DFT results

At the DFT-PBEsol level, Na6H2Cl3F (space group Cm) shows a formation energy of -1.4 eV/atom.